Computed values

Q: What does PET-OMAD-S (machine-learned potential) give for indium aluminum antimonide (In5AlSb6) in Pmm2?
A: The elastic-constant Debye temperature T_D is 202.4 K.

Task: estimate the DFT-r2SCAN result for ordered Hf0.75Zr0.25S2 in C2/m.
Answer: mass density 5.483 g cm⁻³, ⟨d_NN⟩ 2.514 Å, a-axis length 11.57 Å, cell length b 7.398 Å, lattice parameter c 6.248 Å and conventional unit-cell parameter β 90.03 °

Task: estimate the DFT-PBEsol result for CsAg2Cl2I in P21/m.
Answer: volume 31.7 Å^3/atom

Task: estimate the MACE-MPA-0 (machine-learned potential) result for HfNbP2 in R3m.
Answer: modulus of rigidity (Hill average) 75.28 GPa, E_Hill 188.5 GPa, elastic tensor component C11 210.8 GPa, elastic tensor component C12 47.25 GPa, elastic tensor component C13 105.5 GPa and elastic tensor component C33 215.8 GPa

Task: estimate the DFT-r2SCAN result for WRh2Al in P4/mmm.
Answer: mean density of states in a window of roughly ±0.2 eV centred on E_F 0.272 states/eV per atom and average Fermi velocity 6.723 10⁵ m/s

Task: estimate the PBEsol+SOC result for the Ta-Ru-Cu compound TaRuCu2 in I4/mmm.
Answer: mean density of states in a window of roughly ±0.2 eV centred on E_F 0.407 states/eV per atom and average Fermi velocity 4.265 10⁵ m/s

Task: estimate the DFT-HSE06 result for the Li-Ga compound Li5Ga4 in P-3m1 (remark: doubtful: it includes the strain energy of another functional's geometry).
Answer: formation energy from the elements -0.36 eV per atom

Task: estimate the AM05 result for the Zr-Ir-Cu compound ZrIrCu in Cmcm (at 20 GPa).
Answer: volume 14.7 Å^3/atom